dissociative attachment process e + RhF2Cl → F + RhFCl⁻ in the gas phase; B2GP-PLYP-D3(BJ)//ωB97X-D3(BJ) (remark: not checked against measurements); thermochemical threshold energy at 0 K: -0.13 eV
O-vacancy defect near the interface between Si2N2O and Si(001), 0.1 Å into Si from interface 2, 2-fold Si-coordinated site; r²SCAN (remark: one site in one model; shallow levels aren't counted); stable charge across the gap of Si: 0.00 e
OH-terminated amorphous HfO2 (6.7 OH nm⁻²), reaction Hf(NEtMe)4 → HfC12H32N4(H)* (in which the surface's O-H bond parts, with what it took from the surface in brackets; Hf(NEtMe)4 = tetrakis(ethylmethylamido)hafnium) at a full inhibitor layer of aniline (bound by aniline + OH* → C6H6N* + H2O; 4.2 per nm²), less one molecule per cell,, 1.19 nm² supercell; optB88-vdW//r²SCAN+rVV10 (remark: not checked against measurements; crowded by its periodic images; one patch of a glass that a learned potential made); activation barrier (from the adsorbed state): 0.24 eV
clean p(2×2)-reconstructed Si(100) surface with asymmetric dimers, band of the rock of CH3 bonded to Si (the highest in wavenumber of 3 such; 3 modes per cell) at the reacting site after the step SiMe3(NMe2) → SiMe3* + NMe2*, cell area 1.2 nm²; rev-vdW-DF2 (remark: the product may have lower forms); harmonic wavenumber (intensity-weighted mean): 826 cm-1